{"formula": "TlSbBr6", "sg": "C2/c, #15", "xc": "r²SCAN+rVV10", "mean net atomic charge of Tl from Bader analysis [e]": 0.72, "mean net atomic charge of Sb from Bader analysis [e]": 1.82, "mean net atomic charge of Br from Bader analysis [e]": -0.42}
{"formula": "SrCaCu(PO4)2", "sg": "P-1, #2", "xc": "r²SCAN+U", "average volume of strontium atoms by Bader partitioning [Å^3]": 17.1, "average volume of calcium atoms by Bader partitioning [Å^3]": 11.7, "average volume of copper atoms by Bader partitioning [Å^3]": 9.9, "average volume of phosphorus atoms by Bader partitioning [Å^3]": 2.8, "average volume of oxygen atoms by Bader partitioning [Å^3]": 14.8}
{"formula": "Y2RhGa3", "sg": "P63/mmc, #194", "xc": "r2SCAN", "gallium 4p occupation number per atom": 2.3, "DOS-weighted average of E − EF over occupied Ga 4p states [eV]": -3.31}
{"formula": "Mn2CrSi", "sg": "Fm-3m, #225", "xc": "r²SCAN with spin–orbit coupling", "magnetization due to electron spin [T]": 0.84}
{"formula": "EuIr3Ge7", "sg": "R-3c, #167", "xc": "r2SCAN", "bare plasma frequency ωpl [eV]": 1.81, "√⟨v_F²⟩ [×10⁵ m/s]": 2.42, "figure of merit ρ0λ [×10⁻¹⁶ Ω m²]": 54.0, "plasma frequency along the direction where it is lowest [eV]": 1.77, "largest principal plasma frequency [eV]": 1.83, "ρλ along the most favorable axis [×10⁻¹⁶ Ω m²]": 46.1}
{"formula": "Mg6MnPt5", "sg": "Immm, #71", "xc": "r2SCAN", "mean net atomic charge of Mg from Bader analysis [e]": 1.60, "mean net atomic charge of Mn from Bader analysis [e]": 0.20, "mean net atomic charge of Pt from Bader analysis [e]": -1.96}
{"formula": "ThOBr", "sg": "R-3m, #166", "xc": "r²SCAN+rVV10", "bromine 4p occupation number per atom": 5.3, "DOS-weighted average of E − E_VBM over occupied Br 4p states [eV]": -5.00}
{"formula": "BaCaMgSe3", "sg": "Cmcm, #63", "xc": "r²SCAN+rVV10", "NN Mg–Se separation [Å]": 2.52, "NN Ca–Se separation [Å]": 2.93, "NN Ba–Se separation [Å]": 3.32}
{"formula": "wurtzite-stannite Cu2MnSiSe4", "xc": "r2SCAN", "modulus of rigidity (G) [GPa]": 24.9, "elastic modulus [GPa]": 66.4, "Poisson coefficient": 0.33, "crystal density [g/cm³]": 5.03, "bulk modulus B [GPa]": 66.7, "A^U": 0.20}
{"formula": "La3CmO4Cl4", "sg": "Pmm2, #25", "xc": "r2SCAN", "net magnetic moment [μB per formula unit]": 0.00}
{"formula": "KTlCu2Cl4", "sg": "I222, #23", "xc": "r²SCAN+rVV10 shifted to the HSE06 gap", "refractive index n along [100] at λ = 589 nm": 1.96, "refractive index along the b axis at 589 nm": 1.97, "RI at 589 nm (along c)": 1.98}
{"formula": "Fr3AgF6", "sg": "C2/m, #12", "xc": "r2SCAN", "silver electric field gradient (Vzz) [×10²¹ V/m²]": -0.19, "asymmetry parameter of the electric field gradient at Ag": 0.85}
{"formula": "Y6CN2S3", "sg": "C2/m, #12", "xc": "r2SCAN", "absorption cross section per particle volume (C_abs/V) for a small sphere immersed in water, 400 to 700 nm [μm²/μm³]": 11, "absorption cross section per particle volume (C_abs/V) for a small sphere immersed in water, 700 to 1350 nm [μm²/μm³]": 25}
{"formula": "MgIrAs", "sg": "P-62m", "xc": "r2SCAN", "density of electronic states at εF [per eV per atom]": 0.22}
{"formula": "VFeP", "sg": "P21/m", "xc": "r2SCAN", "net magnetization [μB/atom]": 0.0}
{"formula": "PbHfGeO5", "sg": "C2/c", "xc": "r²SCAN shifted to the HSE06 gap", "index of refraction at 8° to the a-axis for a wavelength of 589 nm": 2.05, "n (λ = 589 nm, E nearly ⊥ ab)": 2.07, "refractive index along the b axis at 589 nm": 2.10}